DFT results

According to SevenNet-l3i5 (machine-learned potential), YLuRu4Ge2Si2 (Amm2) has a polycrystalline shear wave velocity of 2.300 km/s and a Debye temperature from elastic constants of 298.9 K.
According to PET-MAD-S 1.6 (machine-learned potential), Cu2HgGeTeS2Se (Cm) has a polycrystalline shear wave velocity of 1.939 km/s and a Debye temperature from elastic constants of 228.1 K.
At the r2SCAN meta-GGA level, Ca2WO5 (C2/c) shows a polycrystalline shear wave velocity of 3.397 km/s and a Debye temperature from elastic constants of 476.6 K.
According to DFT (PBEsol), CuAgGa4As2S4 (C222) has a polycrystalline shear wave velocity of 2.548 km/s and a Debye temperature from elastic constants of 309.3 K.